First-principles data

When tetragonal AgAu5Si (No. 123) is calculated with r²SCAN, the maximum ρλ over the transport axes is 11.2 ×10⁻¹⁶ Ω m².
We ran r²SCAN on monoclinic CoKSe3Ti (No. 11) and found that its 3p orbital population per K atom (occupied states) is 6.0, its occupied K 3p band centre relative to the VBM is -14.61 eV, its 3d orbital population per Co atom (occupied states) is 7.7, its occupied Co 3d band centre relative to the VBM is -2.42 eV, its 3d orbital population per Ti atom (occupied states) is 2.7 and its occupied Ti 3d band centre relative to the VBM is -2.69 eV.
We ran r²SCAN on recoil-free γ-ray resonance absorption by iridium-193 in orthorhombic CuIr5Ti6 (No. 71) and found that its ⟨δ⟩ relative to Ir metal is 1.54 mm/s.
When Sr2DyCu2GaO7 (Ima2) is calculated with r²SCAN, the electron effective mass m* is 1.00 m_0.
When orthorhombic Br3K2Tl (No. 71) is calculated with r2SCAN+rVV10 shifted to the HSE06 gap, the na(589 nm) is 1.85, the nb(589 nm) is 1.91 and the refractive index for 589 nm light polarised parallel to the c-axis is 1.86.
We ran r2SCAN+rVV10 on hexagonal CmHBr2 (No. 194) and found that its V/N is 23.1 Å³/atom.
We ran r²SCAN on orthorhombic F2Ga2GeO4 (No. 62) and found that its calculated VBM–CBM gap is 3.83 eV.
When LaPd2InGa2 (P-3m1) is calculated with r²SCAN, the Pd NQCC (absolute value) is 9.77 MHz, the highest zero-field quadrupole resonance frequency of the Pd nuclei is 2.93 MHz, the indium electric field gradient (Vzz) is 4.68 ×10²¹ V/m², the electric field gradient asymmetry η at the indium nucleus is 0.00, the In NQCC (absolute value) is 87.3 MHz and the highest zero-field quadrupole resonance frequency of the In nuclei is 14.5 MHz.
We ran r²SCAN on monoclinic N4Sc5Zr (No. 12) and found that its elastic modulus c44 is 83.7 GPa, its elastic modulus c55 is 104 GPa, its elastic modulus c66 is 121 GPa, its elastic modulus c15 is -12.2 GPa, its elastic modulus c25 is -0.2 GPa and its elastic modulus c35 is 2.5 GPa.
When triclinic C24H18Cl4Mn2N12 (No. 2) is calculated with r2SCAN+rVV10 shifted to the HSE06 gap, the principal refractive index at 589 nm (21° from a) is 1.73, the refractive index at 589 nm at 54° to the c axis is 1.88 and the principal refractive index at 589 nm (37° from b) is 1.98.
When orthorhombic O5PW (No. 19) is calculated with r2SCAN+U, the dNN(P–O) is 1.50 angstrom and the dNN(W–O) is 1.81 angstrom.
When cubic Pt7Ru (No. 225) is calculated with r²SCAN, the average partial charge on ruthenium by Bader partitioning is 0.55 e and the average partial charge on platinum by Bader partitioning is -0.08 e.
When tetragonal AuPd5Pt4 (No. 123) is calculated with r²SCAN, the real permittivity ε′ at 633 nm is -20 and the imaginary part of the dielectric constant at a wavelength of 633 nm is 20.
We ran r²SCAN on cubic GeNiV6 (No. 200) and found that its magnetic moment is 0.39 μ_B/atom.
When orthorhombic FeFr2S2 (No. 72) is calculated with r2SCAN+rVV10 shifted to the HSE06 gap, the calculated blueshift of the absorption onset from the bandgap is 0.43 eV, the E_onset (direct absorption, α = 10/μm) is 2.78 eV, the direct absorption coefficient at 589 nm is 0.00 per μm and the ideal solar conversion efficiency of a 0.5 micron thick PV cell without phonon-assisted absorption is 7.3 %.
When hexagonal RuSb2Sc6 (No. 189) is calculated with r²SCAN, the 5p orbital population per Sb atom (occupied states) is 4.1 and the occupied Sb 5p band centre relative to EF is -3.34 eV.
When hexagonal BaCu2Mg (No. 194) is calculated with r²SCAN, the imaginary part of the dielectric constant due to interband transitions at 0.5 eV is 64, the imaginary part of the dielectric constant due to interband transitions at 0.75 eV is 36, the imaginary part of the dielectric constant due to interband transitions at 1 eV is 22, the imaginary part of the dielectric constant due to interband transitions at 1.25 eV is 16, the imaginary part of the dielectric constant due to interband transitions at 1.5 eV is 16 and the imaginary part of the dielectric constant due to interband transitions at 2 eV is 8.0.
We ran r2SCAN+U on tetragonal CoCrGaO4 (No. 91) and found that its DOS effective mass md* of the conduction band is 1.8 m_0, its Nc at 300 K is 6.3e+19 per cm³, its CB1–CB2 separation within the CBM spin channel is 0.00 eV, its energy separation to the opposite-spin conduction band minimum is 0.24 eV, its effective mass (holes) is 6.7 m_0 and its valence band DOS mass is 7.4 m_0.
We ran r²SCAN on triclinic Al2Ge4Y3 (No. 2) and found that its plasma frequency is 3.22 eV, its rms electron group velocity at EF is 4.59 ×10⁵ m/s, its ρ0λ product is 23.8 ×10⁻¹⁶ Ω m², its plasma frequency along the direction where it is lowest is 2.58 eV, its largest principal plasma frequency is 3.90 eV and its resistivity scaling figure of merit ρλ for the best axis is 16.9 ×10⁻¹⁶ Ω m².
When monoclinic C4H6O6Zn (No. 14) is calculated with r2SCAN+rVV10, the m* of holes at 12° from the c-axis is 2.7 m_0 and the effective mass of holes at 12° to the bc-plane normal is 4.1 m_0.
When orthorhombic Co2F3O (No. 74) is calculated with r2SCAN+U, the B/G ratio is 3.22, the longitudinal speed of sound is 6.18 km/s, the transverse elastic wave velocity vt is 2.89 km/s, the average acoustic velocity is 3.26 km/s, the Debye temperature is 435 K and the minimum lattice thermal conductivity is 1.3 W/(m·K).
We ran r²SCAN on tetragonal CoInPt6 (No. 123) and found that its dNN(Co–Pt) is 2.73 angstrom, its nearest-neighbour Pt–Pt distance is 2.73 angstrom and its dNN(Pt–In) is 2.78 angstrom.
We ran r2SCAN+rVV10 on monoclinic BrIPd (No. 14) and found that its V/N is 28.8 Å³/atom.
When orthorhombic FeO12P3Zr (No. 33) is calculated with HSE, the calculated direct gap Eg^dir is 0.81 eV.